gaseous PtS, name: platinum monosulfide by ωB97X-D3(BJ) => Pt–S distance 2.042 Å